First-principles data

| Compound | Symmetry | Case | Functional | Remark | Result |
|---|---|---|---|---|---|
| BiGa₂Rh₄V₄Sb | I4̄, No. 82 | - | DFT-PBEsol | - | K0 163 GPa |
| CuCdGaS3 | Cm | +3% biaxial strain in the (001) plane | PBE0 | - | calculated Eg 2.02 eV |
| InAl₃Te₄ | I4̄2m, No. 121 | - | DFT (r2SCAN) | - | calculated density 4.922 g/cm3; average distance from each atom to its closest neighbor 2.865 angstrom; a-axis lattice constant 8.330 angstrom; c 6.867 angstrom; mean In–neighbor distance (4 nearest neighbors) 2.815 angstrom; mean Al–neighbor distance (4 nearest neighbors) 3.175 angstrom |
| Sn₃Ba₂O₈ | C2/m, No. 12 | biaxially strained by +1.5% in the (001) plane | SevenNet-l3i5 (machine-learned potential) | - | atomic volume 17.1 Å^3/atom |
| Zn₂BeMgTe₄ | R3m, No. 160 | biaxially strained by -2.4% in the (101̄0) plane | MACE-MPA-0 (machine-learned potential) | - | atomic volume 28.4 Å^3/atom |
| Ag₂CsI₃ | Immm, No. 71 | - | WC | - | formation energy -0.89 eV/atom |
| Sr₃AsBi | Pmmn, No. 59 | - | r2SCANh+SOC | - | calculated Eg 1.19 eV |
| CuPd₂Sc | I4/mmm, No. 139 | - | optB88-vdW | - | formation energy -0.73 eV/atom |
| Cd5STe4 | R3m | +1.6% uniaxial strain along [1-100] | DFT (r2SCAN) | without LO-TO splitting | highest-frequency Γ mode without LO–TO splitting 267 cm⁻¹ |
| Ge₃SeS₅ | R3, No. 146 | fixed Pt₃SeS₅ cell | r2SCAN+D3(BJ) | without LO-TO splitting | highest-frequency Γ mode without LO–TO splitting 350 cm⁻¹ |
| nadorite (PbSbO₂Cl) | - | - | hybrid DFT (HSE06) | - | calculated Eg 2.82 eV |
| AcBr2I | Cmcm | +1% uniaxial strain along [010] | DFT (r2SCAN) | without LO-TO splitting | highest-frequency Γ mode without LO–TO splitting 145 cm⁻¹ |